Calculated properties

transition-state theory on optB88-vdW//r²SCAN+rVV10 predicts that the reaction O-H* + HfCp2Cl2 → O-Hf(C5H5)2Cl* + HCl (HfCp2Cl2 = dichlorobis(cyclopentadienyl)hafnium) at a full inhibitor layer of (dimethylamino)trimethylsilane (bound by SiMe3(NMe2) + H* → SiC3H9* + C2H7N; 2.8 per nm²), less one molecule per cell, on amorphous SiO2 with 4.1 OH per nm² (1.45 nm² cell, gas at 10 Pa) (remark: not checked against measurements; one patch of a glass that a learned potential made; the slab has a lower form; with estimated vibrations) has a lg(r_net / s⁻¹) per site, competing pathways excluded, T = 150 °C of -7.1, a lg(r_net / s⁻¹) per site, competing pathways excluded, T = 250 °C of -5.9 and a lg(r_net / s⁻¹) per site, competing pathways excluded, T = 350 °C of -5.2.

transition-state theory on r²SCAN+rVV10 gives the reaction C2H5S2* → C2H4S + S* + H* at a full inhibitor layer of 1,2-ethanedithiol (bound by ethanedithiol + NH2* → C2H5S2* + NH3; 3.4 per nm²) on a-Si₃N₄ with an areal density of 4.3 per nm² for NH₂ and 4.3 per nm² for NH (cell footprint 1.16 nm²) (remark: this method missed its lab check on layers' densities and losses; its edge-sharing tetrahedra may be unusually reactive; one patch of a glass that a learned potential made; other bonds change too; the reference surface relaxed to a lower form; the slab has a lower form) a lg(r_net / s⁻¹) per site, competing pathways excluded, T = 150 °C of -12.7, a lg(r_net / s⁻¹) per site, competing pathways excluded, T = 250 °C of -7.9, a lg(r_net / s⁻¹) per site, competing pathways excluded, T = 350 °C of -4.7 and a lg(r_net / s⁻¹) per site, competing pathways excluded, T = 450 °C of -2.3.

transition-state theory on HSE06-D3(BJ)//r²SCAN+rVV10 gives the reaction [C4H9O3P]H* + Hf(NEtMe)4 → [C4H9O3P]Hf(NEtMe)3* + HNEtMe (Hf(NEtMe)4 = tetrakis(ethylmethylamido)hafnium) at a full inhibitor layer of butylphosphonic acid (bound by BuPO3H2 + OH* → PC4H10O3* + H2O; 3.3 per nm²), less one molecule per cell, on amorphous HfO2 with 6.7 OH per nm² (1.19 nm² cell, gas at 10 Pa) (remark: not checked against measurements; an unconfirmed saddle; one patch of a glass that a learned potential made; other bonds change too; the separated products may be too high; with estimated vibrations) a lg(r_net / s⁻¹) per site, competing pathways excluded, T = 150 °C of 2.1, a lg(r_net / s⁻¹) per site, competing pathways excluded, T = 250 °C of 1.1 and a lg(r_net / s⁻¹) per site, competing pathways excluded, T = 350 °C of 0.1.

transition-state theory on rev-vdW-DF2//r²SCAN+rVV10 predicts that the reaction Mo(CO)6 → Mo(CO)5* + CO at a full inhibitor layer of 2,2,6,6-tetramethyl-3,5-heptanedione (enol) (bound by Hthd + OH* → C11H19O2* + H2O; 1.8 per nm²), less one molecule per cell, on a-Al₂O₃ with a surface OH coverage of 7.2 per nm² (at a gas pressure of 10 Pa, in a 1.11 nm² simulation cell) (remark: not checked against measurements; one patch of a glass that a learned potential made; the slab has a lower form; with estimated vibrations) has a lg(r_net / s⁻¹) per site, competing pathways excluded, T = 150 °C of -8.6, a lg(r_net / s⁻¹) per site, competing pathways excluded, T = 250 °C of -7.1 and a lg(r_net / s⁻¹) per site, competing pathways excluded, T = 350 °C of -6.1.

transition-state theory on rev-vdW-DF2//r²SCAN+rVV10 gives the reaction Hf(NEtMe)4 → C12H31HfN4* + H* (by C-H scission; Hf(NEtMe)4 = tetrakis(ethylmethylamido)hafnium) at a full inhibitor layer of aniline (bound by aniline → C6H6N* + ½ H2; 2.0 per nm²), less one molecule per cell, on bare W(110) (1.48 nm² cell, gas at 10 Pa) (remark: not checked against measurements; an unconfirmed saddle; assumes that the H is carried off; with estimated vibrations) a lg(r_net / s⁻¹) per site, competing pathways excluded, T = 150 °C of 4.1, a lg(r_net / s⁻¹) per site, competing pathways excluded, T = 250 °C of 4.1 and a lg(r_net / s⁻¹) per site, competing pathways excluded, T = 350 °C of 3.7.

transition-state theory on rev-vdW-DF2//r²SCAN+rVV10 predicts that the reaction RuO4 → RuO3* + O* at a full inhibitor layer of hexafluoroacetylacetone (enol) (bound by Hhfac → C5HO2F6* + ½ H2; 2.5 per nm²) on clean Ru(0001) surface (at a gas pressure of 10 Pa, in a 1.57 nm² simulation cell) (remark: not checked against measurements; from a constrained structure, not a true saddle; its electronic state is in doubt; other bonds change too; the rate leaves out the wait in a deeper state, so may be far too fast; the top may be a constrained point on the way into the layer; with estimated vibrations) has a lg(r_net / s⁻¹) per site, competing pathways excluded, T = 150 °C of -5.2, a lg(r_net / s⁻¹) per site, competing pathways excluded, T = 250 °C of -4.1 and a lg(r_net / s⁻¹) per site, competing pathways excluded, T = 350 °C of -3.3.

transition-state theory on optB88-vdW//r²SCAN+rVV10 predicts that the reaction Ta(NMe2)5 → Ta(NMe2)4* + NMe2* (Ta(NMe2)5 = pentakis(dimethylamido)tantalum) at a full inhibitor layer of acetylacetone (enol) (bound by Hacac → C5H7O2* + ½ H2; 2.7 per nm²) on clean Cu(111) surface (at a gas pressure of 10 Pa, in a 1.48 nm² simulation cell) (remark: not checked against measurements; a product has no bond to the surface, and might desorb; an unconfirmed saddle; the inhibitors move aside, over an unknown barrier; the product can fall back, so it assumes a further step that takes 1 s; with estimated vibrations) has a lg(r_net / s⁻¹) per site, competing pathways excluded, T = 150 °C of -24.3, a lg(r_net / s⁻¹) per site, competing pathways excluded, T = 250 °C of -22.5 and a lg(r_net / s⁻¹) per site, competing pathways excluded, T = 350 °C of -21.3.

transition-state theory on optB88-vdW//r²SCAN+rVV10 predicts that the reaction butanal → butanal* (bound by its C and its O) on Cu2O(100) with 5.6 bridging OH per nm² (a model of copper's native oxide) (1.43 nm² cell, gas at 10 Pa) (remark: r2SCAN+rVV10 missed its lab check on sticking probabilities; the product can fall back, so it assumes a further step that takes 1 s) has a lg(r_net / s⁻¹) per site, competing pathways excluded, T = 150 °C of -6.2, a lg(r_net / s⁻¹) per site, competing pathways excluded, T = 250 °C of -7.8, a lg(r_net / s⁻¹) per site, competing pathways excluded, T = 350 °C of -8.9 and a lg(r_net / s⁻¹) per site, competing pathways excluded, T = 450 °C of -9.7.